Calculated properties

Al2SSe2 (I4_1md), P = 1 GPa by AM05 -> electron effective mass 0.43 electron masses
CsGeO6Cl (P312) by HSE -> electron effective mass 0.66 electron masses
ordered NbCoSi0.5Ge0.5 (P-4m2), uniaxially strained by +1.2% along [001] by GGA-PBEsol (remark: doubtful) -> electron effective mass 0.24 electron masses
ordered Mg0.6Hg0.4S (I-4m2), same cell size and shape as Mg3Hg2Se5 by HSE -> electron effective mass 0.22 electron masses
calcite-type InBO3 (R-3c), uniaxially strained by +1% along [1-100] by GGA-PBEsol -> electron effective mass 0.44 electron masses
Ba3RhC3N3 (P6_3/m), P = 8 GPa by GGA-PBEsol -> electron effective mass 0.73 electron masses
LiCN (Pnma), +2.4% shear strain between [001] and [010] by GGA-PBEsol -> electron effective mass 1.35 electron masses
SrPbBi4O8 (Cm) by rev-vdW-DF2 -> electron effective mass 0.49 electron masses
NaMgYI6 (P312), same cell size and shape as NaMgBiI6 by MN15-L -> electron effective mass 0.74 electron masses
C3S8 (P-1) by rVV10 -> electron effective mass 1.44 electron masses
BeHgZnCdS4 (Cm) by GGA-PBEsol -> electron effective mass 0.15 electron masses
C4H5BrN2O (P-1), P = 3 GPa by rVV10 -> electron effective mass 2.40 electron masses
MgZrTe2 (P63/mmc) by r²SCAN -> electron effective mass 0.64 electron masses
C6H9InF3NO (P21/c) by rVV10 (remark: doubtful: two programs disagree under rVV10) -> electron effective mass 6.50 electron masses
tetragonal CsPbBr3, +2.4% equibiaxial strain in (001) by r²SCAN (remark: doubtful: the result may have an error that comes from the set-up or the analysis) -> electron effective mass 0.28 electron masses
LiAgPb2S3 (Cm), same cell size and shape as NaLiPb2S3 by HSE -> electron effective mass 0.38 electron masses